Computed values

[r²SCAN] orthorhombic NbTiMo4 [No. 35]: electronic density of states near the Fermi level (within about 0.2 eV) = 0.794 states/eV per atom
[MS-PBEl] cubic PdAu7 [No. 225]: electronic density of states near the Fermi level (within about 0.2 eV) = 0.319 states/eV per atom
[HSE06] V3Pb [Pm-3n], on the lattice of V3Pt: electronic density of states near the Fermi level (within about 0.2 eV) = 0.710 states/eV per atom
[rMS-RPBEl] orthorhombic NbTiSi2 [No. 31]: electronic density of states near the Fermi level (within about 0.2 eV) = 0.502 states/eV per atom